Calculations on In2GaAl3N6 (P3m1) (at 2.5 GPa) with PBEsol+D3(BJ) yield an electron effective mass m* of 0.18 m_0.
With TPSS, we obtain for SnSi2CGe2 (P3m1) (remark: doubtful: it includes the strain energy of another functional's geometry) an E_f of 0.40 eV per atom.